Simulation summary

| Compound | System | Theory | Remark | Unrelaxed charge transition level (+2 → +1, initial-state geometry) with respect to the valence band top of Si [eV] | E(q = +1, geometry of q = +2) − E(q = +1, relaxed geometry) [eV] | Unrelaxed charge transition level (+1 → +2, initial-state geometry) with respect to the valence band top of Si [eV] | E(q = +2, geometry of q = +1) − E(q = +2, relaxed geometry) [eV] | ΔQ between the relaxed geometries of charge states +2 and +1 [amu^½ Å] |
|---|---|---|---|---|---|---|---|---|
| interstitially incorporated Fe close to where the SiO2 film meets the Si(001) substrate in model 2 | 1.5 Å into the Si from interface 1, bonded to 4 O at charge +2, bonded to 6 Si at charge -2 | HSE06 | one site in one model; includes a wider rearrangement of the stack; the defect moves or rebonds away from this site; a charge may be bound only by the small cell; its depth differs with its charge; includes rebonding | 0.73 | 0.59 | -0.28 | 0.43 | 5.1 |